First-principles data

compound	space group	method	result
Na6ZnS4	P63mc	r2SCAN	mean on-site interatomic force constant (IFC) for Na 39 N/m; mean on-site interatomic force constant (IFC) for Zn 108 N/m; mean on-site interatomic force constant (IFC) for S 86 N/m
Rb2AgAsS4	P-1, triclinic	r2SCAN+rVV10	mean on-site interatomic force constant (IFC) for Rb 29 N/m; mean on-site interatomic force constant (IFC) for Ag 51 N/m; mean on-site interatomic force constant (IFC) for As 313 N/m; mean on-site interatomic force constant (IFC) for S 116 N/m
BaSrMgTeO6	F-43m, cubic	r2SCAN	mean on-site interatomic force constant (IFC) for Ba 150 N/m; mean on-site interatomic force constant (IFC) for Sr 77 N/m; mean on-site interatomic force constant (IFC) for Mg 142 N/m; mean on-site interatomic force constant (IFC) for Te 774 N/m; mean on-site interatomic force constant (IFC) for O 198 N/m
YN	P63/mmc, hexagonal	r2SCAN	mean on-site interatomic force constant (IFC) for Y 231 N/m; mean on-site interatomic force constant (IFC) for N 160 N/m
CaSc2S4	Pnma, orthorhombic	r2SCAN	mean on-site interatomic force constant (IFC) for Ca 63 N/m; mean on-site interatomic force constant (IFC) for Sc 136 N/m; mean on-site interatomic force constant (IFC) for S 113 N/m
CaAl2Si2	P-3m1, trigonal	r2SCAN	mean on-site interatomic force constant (IFC) for Ca 68 N/m; mean on-site interatomic force constant (IFC) for Al 121 N/m; mean on-site interatomic force constant (IFC) for Si 145 N/m
HfTiN2	P4/mmm, tetragonal	r2SCAN	mean on-site interatomic force constant (IFC) for Hf 288 N/m; mean on-site interatomic force constant (IFC) for Ti 131 N/m; mean on-site interatomic force constant (IFC) for N 220 N/m
HgCd3Te4	P-43m	r2SCAN+rVV10	mean on-site interatomic force constant (IFC) for Hg 62 N/m; mean on-site interatomic force constant (IFC) for Cd 76 N/m; mean on-site interatomic force constant (IFC) for Te 105 N/m
CdAl4P4Se	R3m, rhombohedral	r2SCAN	mean on-site interatomic force constant (IFC) for Cd 107 N/m; mean on-site interatomic force constant (IFC) for Al 175 N/m; mean on-site interatomic force constant (IFC) for P 187 N/m; mean on-site interatomic force constant (IFC) for Se 140 N/m
Pd17Se15	Pm-3m	r2SCAN	mean on-site interatomic force constant (IFC) for Pd 122 N/m; mean on-site interatomic force constant (IFC) for Se 153 N/m
Cs3Ir2H9	P63/mmc, hexagonal	r2SCAN	mean on-site interatomic force constant (IFC) for Cs 27 N/m; mean on-site interatomic force constant (IFC) for Ir 484 N/m; mean on-site interatomic force constant (IFC) for H 94 N/m
SrMo3O6(PO4)2	P21/m, monoclinic	r2SCAN+U	mean on-site interatomic force constant (IFC) for Sr 90 N/m; mean on-site interatomic force constant (IFC) for Mo 724 N/m; mean on-site interatomic force constant (IFC) for P 995 N/m; mean on-site interatomic force constant (IFC) for O 320 N/m